Calculated properties

Ru4Zr5Sc (space group P4/mmm), (110)-oriented surface, slab thickness = 9.2 Å | r2SCAN+rVV10 | vacuum work function 4.07 eV
CoRuSrAs2 (space group I-4m2), neutral Sr vacancy, 25 atoms/cell | PBEsol | DOS near EF (about ±0.4 eV) 0.425 states/eV per atom